Calculated properties

Rh2ZnIn [P4/mmm] | r2SCAN+D3(BJ) | calculated band gap: 0.0 eV
Mg2Zn3Se3Te2 [Cm] | r2SCAN | mean electronic relative permittivity: 5.941 | long-wavelength refractive index (mean over directions): 2.438
W5RuN6 [P-6m2] | PBEsol | density: 15.15 g/cm³ | mean distance to the nearest neighbour: 2.146 Å | lattice constant a: 2.845 Å | lattice constant c: 17.27 Å | mean distance from the Ru site to its 6 nearest neighbours: 2.321 Å
EuLaZnIn [Imm2] | HSE12s | volume: 30 Å³/atom